Calculated properties

crystal & symmetry & case & functional & remark & result \\
\hline
metallic silver & Fm-3m, no. 225 & substitutional Ni on the Ag site at the 1/2⟨110⟩ edge dislocation, Burgers vector 1/2⟨110⟩, line along ⟨112⟩, glide plane (111), one defect per 9.9 Å of line & DFT (PBEsol) & the same calculation in r2SCAN missed its lab check & binding energy to the dislocation (positive if they attract) 0.17 eV \\
zircon-type hafnium(IV) silicate & - & Sc replacing Hf (Sc_{Hf}), charge +1, spin 1, about C1 symmetry, nucleus: Si with 4 O at 1.60 to 1.67 Å, 3.28 Å from the atom with the most spin & PBEsol on HSE06 geometries & a lower, rearranged state exists & net spin on the atom (in its Voronoi cell) -0.008 electrons \\
bare monoclinic HfO2(001) & - & Cl atom (bonded to Hf) of intact adsorbed HfCl4, coverage 0.95 per nm² & PBEsol ΔSCF on r2SCAN+rVV10 geometries & not checked against measurements; the surface is metastable, as it has a lower form; partly dissociated, with a bond stretched by over 18%; a bond of the surface opens & core-level Cl 2p3/2 binding-energy shift (relative to Cl bonded to Hf in gaseous HfCl4) -2.34 eV \\
amorphous In-Ga-Zn-O (In:Ga:Zn = 3:2:1) & - & O atom (bonded to 2 In and 1 Ga at 1.82 to 2.15 Å), defect-free, quenched sample 5 & LAK on r2SCAN geometries & such values missed their lab check; a learned potential made the glass & quadrupole coupling C_Q of ¹⁷O 3.38 MHz \\
SiO₂(0001) α-quartz surface bearing 9.7 geminal silanols/nm² & - & reaction O-H* + AlMe3 → O-AlMe2* + CH4 (first ligand exchange), 1.44 nm² cell & r2SCAN+rVV10 & - & length of the new Al-O bond in the product 1.83 Å \\
Si on Ga's site near the interface of amorphous SiO2 on β-Ga2O3(-201) & - & 2.5 Å into the β-Ga2O3 from interface 1 & r2SCAN meta-GGA & one site in one model; shallow levels aren't counted & stable charge across the gap of β-Ga2O3 1 e \\
reaction Ni(acac)2* → Ni(CH3C(O)CHC(CH2)O)(acac)* + H* on Al-terminated NiAl(100) & - & acac: acetylacetonate & rev-vdW-DF2 & - & C-H distance in the transition state (breaking bond) 1.67 Å; magnitude of the transition state's imaginary frequency (rigid slab) 934 cm-1; net Bader charge on the adsorbate in the transition state -6.23 e; zero-point correction to the forward barrier -0.20 eV \\
single Zr adatom at an A step (with a square microfacet) of Pd(111) & - & - & RPBE & the same calculation in r2SCAN+rVV10 missed its lab check on barriers; the adatom is metastable, as it's lower once it enters or rearranges the surface; the slab's magnetism may be an artefact & hopping barrier on the upper terrace 0.063 eV; hopping barrier along the step's foot 0.555 eV; barrier for descending the step by a hop, from its upper edge 1.272 eV; Ehrlich-Schwoebel barrier by a hop (descent saddle less terrace saddle) 1.209 eV; barrier for descending the step by exchange, from its upper edge 0.198 eV; Ehrlich-Schwoebel barrier by exchange (descent saddle less terrace saddle) 0.135 eV \\
gas-phase ligand exchange CoCl2 + SiH3N(CH3)2 → Co(N(CH3)2)Cl + SiH3Cl & - & - & ωB97X-D3(BJ) & - & Co-N distance (new bond in the first product) 1.80 Å; Co-N Mayer bond order (new bond in the first product) 1.05; Hirshfeld charge on the Co in the first product 0.43 e; Si-Cl distance (new bond in the second product) 2.05 Å; Si-Cl Mayer bond order (new bond in the second product) 1.13; Hirshfeld charge on the Si in the second product 0.34 e \\
β-Ga2O3 & C2/m & N on O's site next to a vacancy of O, on the O site with 4 Ga neighbours at a mean 2.01 Å and the O site with 3 Ga neighbours at a mean 1.87 Å, net spin 0 μB at charge +3 and 1 μB at charge +2 & HSE06 hybrid DFT & a lower electronic state was found; the pair isn't bound at some charges; the host also self-traps holes; such barriers missed their lab check, and real ones can be far lower & classical capture barrier from the configuration-coordinate curves (hole capture at charge +2) 0.41 eV \\
diffusive transport of hydrogen in the bulk of copper & - & - & RPBE & the same calculation in r2SCAN missed its lab check & energy of the substitutional H above the most stable state of H there 0.84 eV; energy of the interstitial H above the most stable state of H there 0.00 eV \\
Al(CH₃)₂Cl* → Al(CH₃)₂* + Cl* on F-precovered, Al-terminated RuAl(100) (13.0 F/nm²) & - & 1.07 nm² cell & RPBE//rev-vdW-DF2 & the layer rearranges into a higher form than its reference, and a lower one may exist; it binds differently on the clean surface & energy of the transition state less that on the clean surface, both relative to the gas 0.61 eV \\
gaseous PH(OH) & - & name: hydrido(hydroxo)phosphorus & binary-encounter-Bethe (BEB) theory on Hartree-Fock orbitals with an ωB97M-V threshold & this method missed its lab check & peak total electron-impact ionization cross section 5.62 Å² \\
galena (lead sulphide) & Fm-3m, no. 225 & Si interstitial (Siᵢ) & r2SCAN+rVV10 with HSE06 band edges + a hydrogenic model with r2SCAN's band mass & a lower state may be missing; spin-orbit coupling matters here, and is left out; this method missed its lab check & transition level above valence band (+2/+1) 0.80 eV; transition level below conduction band (+2/+1) 0.00 eV; transition level above valence band (+1/0) 0.80 eV; transition level below conduction band (+1/0) 0.00 eV \\
otherwise H-covered InN(0001) & - & reaction NH3(g) + C2H5* → NH2* + C2H6(g) (exchange with a surface group; the molecule's H atom bonds to the surface group's C atom, and the rest of the molecule stays on the surface) at a surface In atom, H on three top atoms in four, a neighbouring In bears H, 1.30 nm² cell & ωB97M-V//r2SCAN+rVV10 & not checked against measurements; includes a rearrangement after desorption & desorption energy of the gaseous product -0.07 eV \\
interstitial O near the orthorhombic Hf₀.₅Zr₀.₅O₂(100)/amorphous SiO₂ interface & - & 4.4 Å into the amorphous SiO2 from interface 1, bonded to 2 Si at charge 0, bonded to 2 Si at charge -2 & HSE06 hybrid DFT & one site in one model; the defect moves or rebonds away from this site; not converged with the cell's size; its depth differs with its charge; this method missed its lab check; includes rebonding & vertical level above valence band of orthorhombic Hf0.5Zr0.5O2 (charge -2 to -1) 1.77 eV; relaxation energy after the vertical transition (charge -2 to -1) 2.81 eV; mass-weighted displacement ΔQ between the charge states (-1/-2) 18.9 amu^½ Å \\
aqueous oxidation of the Si-Si bond of Si(OH)-Si at a corner of a ten-atom cage cut from silicon and capped with H, as on a (111) face (a cluster model of silicon) by H2O2 with F⁻ & - & 3 further explicit waters, etchant at 1 mol/L, its parts already together, multistep oxidation & ωB97M-V/C-PCM//B3LYP-D4 & this method missed its lab check; in ωB97M-V/SMD it lies below a neighboring minimum, so is no barrier from that side & Gibbs energy of the first transition state relative to the separated reactants (Si-O forms and H transfer, 25 °C) 47.0 kJ/mol \\
tetragonal P4mm BaTiO₃(001) ferroelectric capacitor with Pt(001) electrodes under short-circuit boundary conditions & - & 17 cation planes thick, ending in BaO, fcc Pt strained to fit the film, abrupt single-domain model, with Pb in place of all the outermost cations at its top interface, polarized away from the top interface, at the interface that the polarization points away from & r2SCAN+rVV10 & not checked against measurements & areal density of contacts from the film's O to the electrode's Pt 6.4 per nm²; shortest length of contacts from the film's O to the electrode's Pt 2.07 Å; mean length of contacts from the film's O to the electrode's Pt 2.07 Å; areal density of contacts from the film's Pb to the electrode's Pt 6.4 per nm²; shortest length of contacts from the film's Pb to the electrode's Pt 2.69 Å; mean length of contacts from the film's Pb to the electrode's Pt 2.69 Å \\
amorphous indium zinc oxide with an atomic In:Zn ratio of 1:1 & - & Zn atom (bonded to 4 O at 1.97 to 2.08 Å), defect-free, quenched sample 6 & r2SCAN with semicore states & such values missed their lab check; a learned potential made the glass & quadrupole coupling C_Q of ⁶⁷Zn 33.0 MHz \\
hexagonal lanthanum(III) oxide & - & N replacing O neighboring Hf replacing La (N_{O}–Hf_{La}), in its lowest form at each charge & DD-r2SCAN & the supercell may bias an open shell's anisotropy; not checked against measurements & slope of the formation energy with tensile biaxial strain in the (001) plane (charge -1, Fermi level at the valence band top) -4 meV/%; slope of the formation energy with tensile strain under uniaxial stress along [100] (charge -1, Fermi level at the valence band top, minimum over orientations) -67 meV/%; slope of the formation energy with tensile strain under uniaxial stress along [100] (charge -1, Fermi level at the valence band top, maximum over orientations) 33 meV/% \\
inward diffusion of C at the N-terminated ε-TaN(10-11) surface & - & 1.2 C atoms/nm², from its most stable site up to 2.15 Å deep to that 2.15 to 4.3 Å deep & rev-vdW-DF2 & not checked against measurements; a host atom moved far off its site; metastable, as a structure with a displaced host atom lies lower; the saddle leads to a state with a displaced host atom; not the effective barrier, as the route passes a lower minimum that would trap the atom & energy of the saddle point relative to the starting site (without zero-point energy) 2.94 eV \\
an extra Cl atom in amorphous TiSi & - & in one cell, at the highest saddle of the easiest endless path, with nearby atoms Ti 2.27, Ti 2.32, Ti 2.34, Ti 2.51, Si 2.60 Å away & r2SCAN meta-GGA & a learned potential made the glass; no mode is imaginary here, as the unstable one also moves the host & vibrational frequency of Cl in the fixed host (lowest of three modes) 173 cm⁻¹; vibrational frequency of Cl in the fixed host (middle of three modes) 285 cm⁻¹; vibrational frequency of Cl in the fixed host (highest of three modes) 380 cm⁻¹ \\
Si–O bond cleavage in Si(OSiH₃)(OH)₂-OSiH₃ (a cluster model of SiO₂) by F⁻ in aqueous solution & - & no further explicit waters, etchant at 1 mol/L, associative path & ωB97M-V/C-PCM//B3LYP-D4 & this method missed its lab check; with so few waters the separated reactants lie too high, so the etchant seems too reactive & Gibbs energy of the reactant complex relative to the separated reactants (25 °C) -38.3 kJ/mol; Gibbs energy of the first transition state relative to the separated reactants (Si-F forms, 25 °C) -25.2 kJ/mol; Gibbs energy of the intermediate relative to the separated reactants (adduct, 25 °C) -49.3 kJ/mol; Gibbs energy of the second transition state relative to the separated reactants (Si-O breaks, 25 °C) -9.5 kJ/mol; Gibbs energy of the product complex relative to the separated reactants (25 °C) -25.8 kJ/mol \\
bare Mo(110) slab & - & O atom (bonded to C, and to Mo of the surface; one of 2 alike) of intact adsorbed dicobalt hexacarbonyl tert-butylacetylene, coverage 0.65 per nm² & r2SCAN ΔSCF on r2SCAN+rVV10 geometries & not checked against measurements; partly dissociated, with a bond stretched by over 18% & core-level O 1s binding-energy shift (relative to O bonded to C in gaseous CCTBA, after adding the adsorbate-free surface's work function) -4.18 eV; initial-state part of the O 1s shift (relative to O bonded to C in gaseous CCTBA, after adding the adsorbate-free surface's work function) -1.11 eV; final-state (screening) part of the O 1s shift (relative to O bonded to C in gaseous CCTBA, after adding the adsorbate-free surface's work function) -3.07 eV \\